Calculated properties

outward Cl diffusion at RhAl(110) (Al/Rh termination), 1.3 Cl atoms/nm² coverage, out of the favoured site 2.15 to 4.3 Å below the surface into the favoured surface site | BEEF-vdW on rescaled rev-vdW-DF2 geometries (remark: not checked against measurements; the saddle leads to a state with a displaced host atom; not the effective barrier, as the route passes a lower minimum that would trap the atom) | transition-state energy relative to the initial state, excluding zero-point energy: 0.01 eV